First-principles data

According to r2SCAN meta-GGA, Ga6Ni2Co(10-10) in P-3m1 (6.9 Å thick film) has a γ_surf of 1.49 J/m².

According to DFT-LDA, Bi6AuPd(11-20) in R-3 (10.5 Å thick film) (remark: doubtful: it includes the strain energy of another functional's geometry) has a γ_surf of 0.72 J/m².